With r2SCAN on r2SCAN+rVV10 geometries, we obtain for a C atom (in C2H2; bonded to H and C, and to Si of the surface; one of 2 alike) of reacted C2H2 (inserted into a surface Si-Si bond) on 2×1-reconstructed Si(100) slab with both atoms of every dimer singly H-terminated (coverage 0.85 per nm²) (remark: other products may be lower; less sure, as electrons probably drifted into a level that the hole pulls down) a Bader charge on core-ionised C, counting the hole's positive charge of -1.46 e and an increase in the adsorbate's Bader electron population with the core hole (an overestimate of the charge transfer) of 0.52. With HSE06 on r2SCAN geometries, we obtain for a Zn atom (neighbours O at 1.91, 1.92 and 2.01 Å; H at 1.77 Å; nearest metal Zn at 3.13 Å; 1.77 Å from the defect) at an O vacancy holding two H (charge +1; as two H on metals; the missing O was bonded to 1 Ga and 2 Zn; nearest metals Zn at 1.8 Å, Ga at 2.2 Å, Zn at 2.5 Å, Zn at 3.3 Å and Ga at 3.7 Å) in amorphous InGaZnO4 with a low mass density of 5.53 g cm⁻³ (remark: a learned potential made the glass; the structure isn't a minimum in HSE06; the isotropic part lacks core polarization; this form is never the stable one in HSE06) an isotropic HFCC of ⁶⁷Zn of -44.0 MHz, a ⁶⁷Zn HFC tensor principal value of least magnitude of -29.9 MHz, a ⁶⁷Zn hyperfine principal value (intermediate in magnitude) of -46.0 MHz and a principal ⁶⁷Zn HFCC (largest in magnitude) of -56.1 MHz. With transition-state theory on r2SCAN+rVV10, we obtain for the reaction O-H* + HfCp2Me2 → O-Hf(C5H5)2Me* + CH4 (HfCp2Me2 = bis(cyclopentadienyl)dimethylhafnium) on a-SiO2 (4.1 OH/nm²) (1.45 nm² cell, gas at 10 Pa) (remark: this method missed its lab check on sticking probabilities; a lower path may exist; one patch of a glass that a learned potential made; the slab has a lower form) a log10 of the site-normalized net reaction rate in s⁻¹ at 150 °C, with competing channels neglected of 4.1, a log10 of the site-normalized net reaction rate in s⁻¹ at 250 °C, with competing channels neglected of 4.1, a log10 of the site-normalized net reaction rate in s⁻¹ at 350 °C, with competing channels neglected of 3.7 and a log10 of the site-normalized net reaction rate in s⁻¹ at 450 °C, with competing channels neglected of 3.2. Calculations on an isolated slab with 8 metal-atom layers built from bulk ferroelectric Pca21 HfO2 in the (110) orientation (polar axis c, with 3 × (O added as a peroxide) on each face per 36 Å² cell) with r2SCAN+rVV10 (remark: not checked against measurements) yield an average bond distance in metal layer 1 counting from the face with the higher vacuum energy of 2.071 Å, an average bond distance in metal layer 2 counting from the face with the higher vacuum energy of 2.132 Å, an average bond distance in metal layer 3 counting from the face with the higher vacuum energy of 2.133 Å, an average bond distance in metal layer 4 counting from the face with the higher vacuum energy of 2.129 Å, an average bond distance in metal layer 5 counting from the face with the higher vacuum energy of 2.129 Å and an average bond distance in metal layer 6 counting from the face with the higher vacuum energy of 2.131 Å. With RPA+rSE@PBEsol//r2SCAN+rVV10, we obtain for AlMe3 adsorbed on amorphous Si3N4 with 4.3 F and 4.3 NH per nm² (coverage 0.86 per nm², intact) (remark: not checked against measurements; one small patch, and a learned potential made the glass; counts from the monomer, though the vapour can be largely dimers; the surface is metastable, as it has a lower form) an electronic adsorption energy ΔE_ads, exothermic negative of -1.01 eV. With rev-vdW-DF2, we obtain for a 3-layer stack of BN in Ab Bc Ca stacking (sites lettered from the bottom, anions in capitals, doped by two symmetric gates, carriers at 300 K, atoms held fixed) (remark: not checked against measurements) a fraction of carriers in layer 1 from the bottom at a hole density of 3×10¹³ cm⁻² of 0.60, a fraction of carriers in layer 2 from the bottom at a hole density of 3×10¹³ cm⁻² of 0.18, a fraction of carriers in layer 3 from the bottom at a hole density of 3×10¹³ cm⁻² of 0.22, a fraction of carriers in layer 1 from the bottom at a hole density of 1×10¹³ cm⁻² of 0.80, a fraction of carriers in layer 2 from the bottom at a hole density of 1×10¹³ cm⁻² of 0.16 and a fraction of carriers in layer 3 from the bottom at a hole density of 1×10¹³ cm⁻² of 0.04. With r2SCAN on r2SCAN+rVV10 geometries, we obtain for intact adsorbed SiH2(NMe2)2 on clean NiAl(110) (coverage 1.08 per nm²) a work function after adsorption of 3.32 eV. Calculations on the band of the skeletal bend at N bonded to two C and two Ru (mixed with the antisymmetric Ru-N stretch of N bonded to two C and two Ru; skeletal bend at Ru bonded to N and 9 Ru; the 2nd highest in wavenumber of 3 such; one mode per cell) at the reacting site before the step NMe2* + H* → HNMe2 (earlier: HNMe2 dissociates at a bond to H) on adsorbate-free Ru(0001) (1.0 nm² cell) with r2SCAN+rVV10 yield a fraction of the band's vibrational character from the assigned motion of 37 %. With optB88-vdW//rev-vdW-DF2, we obtain for the reaction Ir(EtCp)(cod)* → Ir(cyclo[C(CHCH3)CHCHCHCH])(cod)* + H* on Ir(111) precovered with 5.0 O per nm² (1.61 nm² cell, cod: 1,5-cyclooctadiene) (remark: the same calculation in rev-vdW-DF2 missed its lab check on clean surfaces' barriers; any barrier to entering the layer is left out) a transition-state energy referenced to the vapour-phase reactant of -0.64 eV. Calculations on the point defect Sn_i in TiSi2 (titanium disilicide) (Fddd) with RPBE on r2SCAN geometries (remark: not checked against measurements; it pushes an atom of Si off its site) yield a heat of solution of Sn from bulk tin of 3.60 eV. Calculations on the point defect Te_Si in beta-moly disilicide (P6222) with DFT-HSE06 (remark: this charge state isn't settled) yield a nearest-neighbour Te–Mo distance, charge state +2 of 2.61 Å, a Te dopant offset from the lattice site at q = +2 of 0.02 Å, a nearest-neighbour Te–Mo distance, charge state 0 of 2.65 Å and a Te dopant offset from the lattice site at q = 0 of 0.03 Å. With harmonic transition-state theory on r2SCAN+rVV10//rev-vdW-DF2, we obtain for the elementary step *NH + *O → *OH + *N on the Ni-terminated (100) surface of δ-phase Ni2Si (b < a < c setting) (remark: the same calculation in rev-vdW-DF2 missed its lab check on barriers) a 200 °C forward rate constant per site at unit coverages, log10(k/s⁻¹) of 5.9, a 300 °C forward rate constant per site at unit coverages, log10(k/s⁻¹) of 7.1, a 400 °C forward rate constant per site at unit coverages, log10(k/s⁻¹) of 8.0 and a log10(k_rev/s⁻¹) at 300 °C, per site at unit coverages of 10.3. With PBE0-D3(BJ)//ωB97X-D3(BJ), we obtain for the gas-phase ligand-exchange reaction CuI + AlH3 → CuH + AlH2I (remark: not checked against measurements) a ΔH_rxn at 298 K of 9.8 kJ/mol. Calculations on the reaction O-H* + O-GaMe2* → (O)2GaMe* + CH4 (later ligand exchange; following O-H* + GaMe3 → O-GaMe2* + CH4; the grafted Ga is bonded to one O and one OH of the surface) on OH-covered wurtzite ZnO(0001) with 5.6 bridging OH groups per nm² (1.08 nm² cell) with r2SCAN+rVV10 (remark: may be largely strain; the polar slab has an unscreened field) yield a zero-point vibrational contribution to the energy of reaction to the separated products of -0.05 eV. With transition-state theory on rev-vdW-DF2//r2SCAN+rVV10 (no better than guessing on published processes), we obtain for the initial uptake of bis(cyclopentadienyl)dihydridomolybdenum after the inhibitor (dimethylamino)trimethylsilane (100 Pa; a full layer wherever it stays) on bare TiN(100) versus amorphous SiO2 with 4.1 OH per nm² (precursor at 10 Pa) (remark: this method missed its lab check on sticking probabilities; first steps on ideal surfaces, not a film's selectivity; one patch of a glass that a learned potential made; the slab has a lower form; this approach missed its lab check on selectivity; uptake on SiO2 is rough; uptake on TiN(100) may be too high) a base-10 logarithm of the TiN(100)-to-SiO2 uptake rate ratio at 150 °C of 41.6 and a base-10 logarithm of the TiN(100)-to-SiO2 uptake rate ratio at 250 °C of 34.4. Calculations on an isolated neutral Cd–Ta atom pair (lowest electronic state found, relative to the separate atoms) with scalar-relativistic ωB97M-V (remark: not checked against measurements) yield a pair interaction energy at an interatomic distance of 0.4 Å of 7840.9 eV, a pair interaction energy at an interatomic distance of 0.45 Å of 5408.2 eV, a pair interaction energy at an interatomic distance of 0.5 Å of 3822.6 eV, a pair interaction energy at an interatomic distance of 0.6 Å of 2064.2 eV, a pair interaction energy at an interatomic distance of 0.7 Å of 1181.3 eV and a pair interaction energy at an interatomic distance of 0.8 Å of 691.6 eV. Calculations on the dissociation of TaF(OH) into Ta(OH) and F in the gas phase with PBE0-D3(BJ)//ωB97X-D3(BJ) (remark: not checked against measurements; a ground state's spin is unsure) yield a bond cleavage energy at 0 K of 6.77 eV. With r2SCAN-D4//ωB97X-D3(BJ), we obtain for the dissociation of PtOBr2 into PtOBr and Br in the gas phase (remark: not checked against measurements; includes a large, rough spin-orbit shift; a ground state's spin is unsure) a bond cleavage energy at 0 K of 2.00 eV. With transition-state theory on rev-vdW-DF2//r2SCAN+rVV10, we obtain for the reaction Si3H8(g) → Si2H5* + SiH3* (dissociative adsorption) at neighbouring atoms of two dimers in one row (bare Ge and bare Ge) on H/Si(001)-(2×1), H-covered everywhere but the reaction site (2.36 nm² cell) (remark: r2SCAN+rVV10 missed its lab check on barriers) a log10(rate/s⁻¹) per free site from the gas at 1 Torr, 400 °C of 2.1, a log10(rate/s⁻¹) per free site from the gas at 1 Torr, 600 °C of 1.7, a log10(rate/s⁻¹) per free site from the gas at 1 Torr, 800 °C of 1.4, a log10(rate/s⁻¹) per free site from the gas at 1 Torr, 1000 °C of 1.3, a log10 of the rate constant in s⁻¹ from the adsorbed state at 400 °C of 9.0 and a log10 of the rate constant in s⁻¹ from the adsorbed state at 600 °C of 9.5. With DFT-r2SCAN, we obtain for Be-doped zincblende GaN (6.25% cation substitution) with charge-compensating vacancies on 2.08% of the N sites (stress-free, one quasi-random Ga45Be3N47 cell) (remark: not checked against measurements) a relative energy with respect to the wurtzite phase of -3.6 meV per formula unit. With harmonic transition-state theory on rev-vdW-DF2, we obtain for the reaction CH3NH* → CH3N* + H* on Si-terminated IrSi(011) (axes b < a < c) (remark: this method missed its lab check on barriers) a log10 of the forward rate constant in s⁻¹ at 200 °C of -1.6, a log10 of the forward rate constant in s⁻¹ at 300 °C of 0.7, a log10 of the forward rate constant in s⁻¹ at 400 °C of 2.4 and a log10(k_rev/s⁻¹) at 300 °C, per site at unit coverages of 8.7. Calculations on the reaction 4/3 AlH3(N(CH3)3)(g) + 2 MoOCl3(g) → Mo(s) + MoO2Cl2(g) + 4/3 AlCl3(g) + 4/3 N(CH3)3(g) + 2 H2(g) with optB88-vdW//rev-vdW-DF2 (remark: this method missed its lab check, putting depositions too far uphill) yield an E_elec(products) − E_elec(reactants) of -3.41 eV, a ΔG_rxn (200 °C, each gas at 1 bar) of -4.54 eV, a ΔG_rxn (300 °C, each gas at 1 bar) of -4.76 eV and a ΔG_rxn (400 °C, each gas at 1 bar) of -4.97 eV. With r2SCAN with half a core hole, we obtain for an O atom (neighbours Zn at 1.94 Å (which has 5 O), In at 2.04 Å (6 O), In at 2.05 Å (5 O); 3.16 Å from the defect) at an O vacancy (charge 0; the missing O was bonded to 3 In and 1 Zn; nearest metals In at 1.9 Å, In at 2.0 Å, In at 2.4 Å, Zn at 2.7 Å and Ga at 3.6 Å) in amorphous In-Ga-Zn-O (In:Ga:Zn = 4:1:1) (remark: such values missed their lab check; a learned potential made the glass; it may ionize in a larger cell) an O K-edge XANES onset shift (same atom, with defect minus without) of -0.38 eV and an O K-edge XAS centroid shift vs. the same atom in the defect-free structure of -0.12 eV. With PBEsol ΔSCF on r2SCAN+rVV10 geometries, we obtain for an N atom (bonded to H and 2 C, and to Mg of the surface) of intact adsorbed HNMe2 on clean MgO(100) (coverage 0.71 per nm²) a N 1s binding energy (referenced to the vacuum level of the adsorbate-free surface, calibrated to one measured line) of 404.79 eV.